Simulation summary

Crystal  Space group  System  lab value  Functional  net spin moment [μB per atom]
Hf2NbO8V  Cmm2  -3% uniaxial strain along [100]  -  DFT (PBEsol)  0.17
L12 Ni3Pt  -  -  saturation moment per atom 0.38 μB (Cu3Au type (L1_2), ordered, annealed, ordered; extrapolated to 0 K)  r2SCAN meta-GGA  0.70